First-principles data

Within DFT-r2SCAN, F replacing O in cubic scandium oxide (Ia-3, no. 206) (charge -1, atom: Sc with 5 O at 2.04 to 2.26 Å and 1 F at 2.60 Å, 2.6 Å from the defect) is found to have a ground-state Bader charge of Sc of 1.54 e and a shift in the QTAIM atomic charge of Sc from its value in the defect-free crystal of -0.53 e.